First-principles data

[r2SCAN+rVV10] Co3 Mn1 Se4 (No. 164): largest atomic moment = 3.89 μB, magnetisation = 0.00 T, size of the spin polarisation at Fermi level = 0.00 %, lead of parallel spins over the best other order = -52 meV per magnetic atom